DFT results

Cl1 Cr1 S1 in Pmmn, 2D form, 1 monolayer / rVV10 / largest spin moment on one atom 2.812 μB
Au2 Ga1 Sb1(1 1 0) surface in I-42d, film 6.4 angstroms in thickness / PBEsol / theoretical band gap 0.00 eV